{"compound": "hexagonal SiSbAsO7", "space_group": "P63", "system": "+0.8% (11-20) biaxial strain", "method": "GGA-PBE", "harmonic mean of the directional hole effective masses [m_0]": 3.101, "E(ε) − E(0) [meV atom⁻¹]": 0.617, "avg. in-plane stress (+ = tension) [GPa]": 1.142}
{"compound": "orthorhombic NbCrO4", "space_group": "Cmcm", "method": "GGA-PBEsol", "remark": "doubtful", "harmonic mean of the directional hole effective masses [m_0]": 2.235}